Calculated properties

[r2SCAN+rVV10] trigonal GaIn5P5As (P3m1), Sb substituting for P (site 4 of 5), 1-in-20 replacement: substitutional energy = 0.78 eV
[PBEsol] orthorhombic AlY3O6 (Cmc21), Cd substituting for Al, 1-in-4 replacement: substitutional energy = 7.02 eV
[vdW-DF-C09] monoclinic Sn5Pd2La4 (C2/m), Y substituting for La (15-fold site), 1-in-12 replacement (remark: doubtful: it includes the strain energy of another functional's geometry): substitutional energy = 0.22 eV
[r2SCAN] rhombohedral ZnHgCd2Te4 (R3m), Li substituting for Hg, 1-in-4 replacement: substitutional energy = -0.90 eV
[HSE06] trigonal MoNbTi (P3m1), Mn substituting for Mo, 1-in-9 replacement (remark: doubtful: it includes the strain energy of another functional's geometry): substitutional energy = 1.85 eV
[AM05] hexagonal beta-CuCNS, Al substituting for Cu, 1-in-18 replacement (remark: doubtful: it includes the strain energy of another functional's geometry): substitutional energy = 2.19 eV
[PBEsol] cubic Lu2Ge2O7, Al substituting for Ge, 1-in-8 replacement: substitutional energy = -1.30 eV
[r2SCAN] rhombohedral LaK2RbBr6 (R3), Y substituting for La, 1-in-4 replacement: substitutional energy = 0.33 eV